Calculated properties

## low-density amorphous InGaZnO$_{4}$ (4.75 g/cm³), O atom (neighbours Ga at 1.82 Å (which has 4 O), Zn at 1.97 Å (4 O), Zn at 2.03 Å (4 O); H at 2.29 Å; 2.29 Å from the defect) at an O vacancy holding one H (charge -1; as H on metal; the missing O was bonded to 3 In; nearest metals In at 1.6 Å, In at 1.9 Å, In at 2.1 Å, Zn at 3.0 Å and Zn at 3.3 Å)
r2SCAN meta-GGA results
remark: such values missed their lab check; a learned potential made the glass; it may ionize in a larger cell; metals trap two of the electrons, and in HSE06 such forms are almost never as stable as charge +1; the sign means little, as η is near 1
nuclear quadrupole coupling constant C_Q of ¹⁷O: 5.20 MHz
η$_{Q}$: 0.86